Calculated properties

single gas-phase pair of neutral Na and Bi atoms, lowest electronic state found, classical scattering, repulsive part of the potential, vs. center-of-mass energy by scalar-relativistic CCSD(T) (remark: not checked against measurements; less sure, as one determinant describes the pair poorly) => cross section for momentum transfer at an energy of 300 eV 2.43 Å², cross section for momentum transfer at an energy of 1000 eV 1.24 Å², cross section for momentum transfer at an energy of 3000 eV 0.612 Å²